Calculations on orthorhombic gallium sesquisulfide (Imm2, #44) with HSE06@PBE yield a computed smallest direct gap of 2.820 eV. When Ga2S3 (Cc) is measured, the band gap is 3.2 eV. Calculations on orthorhombic LiSbZr₂Se₆ (Pmm2, #25) (at 2 GPa) with HSE06@PBE yield a computed smallest direct gap of 1.744 eV.